Q: What does RPBE//rev-vdW-DF2 give for the reaction Ru(acac)(CO)2* → Ru(acac)(CO)* + CO* on Ru/Si-terminated CsCl-type RuSi(110) (acac: acetylacetonate) (remark: this method puts whole depositions too far uphill)?
A: The energy change of the surface reaction, each species adsorbed on its own is -0.25 eV.

Q: What does HSE06 give for a Ge substitutional on Zr in monoclinic O$_{2}$Zr (P2$_{1}$/c) (net spin 1 μB at charge -1 and 0 μB at charge -2) (remark: one charge is never the lowest (negative U); the host also self-traps holes; such values missed their lab check)?
A: The FWHM at 0 K of the luminescence from hole capture by a centre of charge -2 is 0.58 eV.

Task: estimate the GGA-PBEsol result for In-doped wurtzite Ga$_{0.75}$Sc$_{0.25}$N with In on 12.5% of cation sites (stress-free, one quasi-random Ga30Sc12In6N48 cell) (remark: not checked against measurements).
Answer: square of the thickness-mode electromechanical coupling factor k$_{t}$ 7.0 %

Task: estimate the PBE0-D3(BJ) result for gaseous RuCl3.
Answer: shortest center-to-ligand Ru-Cl distance 2.165 Å, maximum Ru-Cl distance between the central atom and its ligands 2.204 Å, IAO atomic charge at the Ru center 0.94 e and Bader partial charge on the Ru centre 1.19 e

Q: What does harmonic transition-state theory on RPBE//rev-vdW-DF2 give for N(CH$_{3}$)$_{2}$* + N$_{2}$H$_{4}$* → HN(CH$_{3}$)$_{2}$* + NH$_{2}$NH* on W(110)?
A: The log10(k$_{f}$/s⁻¹) at 200 °C, per site at unit coverages is 7.9, the log10(k$_{f}$/s⁻¹) at 300 °C, per site at unit coverages is 8.7, the log10(k$_{f}$/s⁻¹) at 400 °C, per site at unit coverages is 9.3 and the log10 k$_{b}$ (s⁻¹ per site, unit coverages) at 300 °C is 2.9.

Task: estimate the LAK + Boltzmann transport with a constant relaxation time result for As$_{2}$Cu$_{4}$K (R$\bar{3}$m) (r2SCAN structure) (remark: the same calculation in r2SCAN missed its lab check on Hall coefficients for a constant mean free path; the mean Hall coefficient's sign depends on the scattering that is assumed; so anisotropic that a polycrystal's value can lie far from the mean; numerically unsure, as it hardly conducts in one direction).
Answer: ordinary Hall effect (OHE) coefficient in a weak a-axis magnetic field at 295 K (negative for electrons) -1.80 ×10⁻¹⁰ m³/C, low-field ordinary Hall coeff. (295 K, B ∥ c, n-type negative) 4.16 ×10⁻¹⁰ m³/C and directional mean of the ordinary Hall coefficient for ω$_{cτ}$ ≪ 1 at 295 K (R$_{H}$ < 0 for electrons) 0.186 ×10⁻¹⁰ m³/C

Task: estimate the harmonic transition-state theory on rev-vdW-DF2 result for *NH$_{3}$ → *NH$_{2}$ + *H on Mo(110) predosed with oxygen to 10.7 atoms nm⁻² (1.12 nm² cell) (remark: this method missed its lab check on clean surfaces' barriers; the layer rearranges into a lower form than its reference; the layer has a lower arrangement that the search missed; the barrier may be too high, as the path starts above the reactants' lowest state).
Answer: log10 k$_{b}$ (s⁻¹ per site, unit coverages) at 300 °C 0.1

Q: What does harmonic transition-state theory on r2SCAN+rVV10//rev-vdW-DF2 give for the decomposition of chemisorbed or physisorbed CH$_{2}$CHCHCH$_{2}$ to surface-bound CH$_{2}$CHCHCH and H on N/Ti-terminated TiN(100) (remark: the same calculation in rev-vdW-DF2 missed its lab check on barriers)?
A: The log10 k$_{fwd}$ (s⁻¹) at 200 °C is -9.1, the log10 k$_{fwd}$ (s⁻¹) at 300 °C is -5.1, the log10 k$_{fwd}$ (s⁻¹) at 400 °C is -2.3, the log10 k$_{b}$ (s⁻¹ per site, unit coverages) at 300 °C is 6.3 and the log10 of the probability of reaction per surface impingement from the gas at 300 °C is -9.6.

Q: What does CCSD(T)//PBE0-D3(BJ) give for the gas-phase reaction RhCp(CO)(PMe3) → RhCp(PMe3) + CO (remark: not checked against measurements; a ground state's spin is unsure)?
A: The bond-breaking enthalpy at 298 K is 257.0 kJ mol⁻¹.

Q: What does CCSD(T)//PBE0-D3(BJ) give for the gas-phase reaction As(NEt2)3 → As(NEt2)2 + NEt2 (remark: not checked against measurements)?
A: The bond-breaking enthalpy at 298 K is 237.5 kJ mol⁻¹.

Q: What does RPBE ΔSCF on r2SCAN+rVV10 geometries give for a C atom (bonded to H and 2 C; one of 3 alike) of intact adsorbed pyridine on bare NiAl(110) (coverage 1.08 per nm²) (remark: its lab check passed, but had no case like this; a charge-transfer final state, so the main line may lie higher)?
A: The C 1s BE (vs. E$_{F}$, one-point calibration to experiment) is 285.01 eV.

Q: What does vdW-DF2 give for acetylacetone (enol) adsorbed on bare Pd(111) (coverage 0.95 per nm², intact) (remark: the same calculation in r2SCAN+rVV10 missed its lab check)?
A: The adsorption energy, defined as E(adsorbate/surface) − E(surface) − E(free adsorbate) is -0.68 eV.

Q: What does r2SCAN ΔSCF give for a Zn atom (neighbours O at 1.85, 1.90 and 1.91 Å; nearest metal Zn at 2.97 Å; 2.32 Å from the defect) at an O vacancy (charge +2; the missing O was bonded to 1 In, 2 Ga and 1 Zn; nearest metals Zn at 2.3 Å, In at 2.6 Å, Ga at 2.8 Å, Ga at 2.9 Å and Ga at 3.1 Å) in amorphous InGaZnO_x (In/Ga/Zn molar ratio 1/3/6) (remark: not checked against measurements; a learned potential made the glass; without the cell's charged background, about 0.2 eV higher per unit of positive charge)?
A: The ΔE$_{B}$(Zn 2p) with respect to the pristine-film Zn average is 0.82 eV.

Task: estimate the HSE06 result for the nitrogen-on-oxygen substitutional defect in amorphous indium-gallium-zinc oxide (In:Ga:Zn molar ratio of 1:4:1) (mean over sites) (remark: a learned potential made the glass; not checked against measurements, and a related check on crystals missed; the RPA puts such levels lower in energy).
Answer: transition level ε(1+/1−) measured down from the CBM 1.07 eV

Q: What does LAK on r2SCAN geometries give for an O atom (bonded to 2 Ga and 1 Zn; 3.22 Å from the defect) at an O vacancy (charge +2; the missing O was bonded to 3 Ga; nearest metals Ga at 2.5 Å, Ga at 2.6 Å, Ga at 2.8 Å, Zn at 3.5 Å and Ga at 3.6 Å) in amorphous InGaZnO_x (In/Ga/Zn molar ratio 1/2/1) (remark: such values missed their lab check; a learned potential made the glass; includes a lasting rearrangement of the glass)?
A: The C_Q (e²qQ/h) of ¹⁷O is 5.60 MHz.

Task: estimate the harmonic transition-state theory on RPBE//rev-vdW-DF2 result for the CH$_{3}$CC_ad → CH$_{3}$C_ad + C$_{ad}$ step on the Al-terminated γ-TiAl(110) slab.
Answer: log10 k$_{fwd}$ (s⁻¹) at 200 °C -0.3, log10 k$_{fwd}$ (s⁻¹) at 300 °C 2.1, log10 k$_{fwd}$ (s⁻¹) at 400 °C 3.7 and log10 k$_{b}$ (s⁻¹ per site, unit coverages) at 300 °C 2.8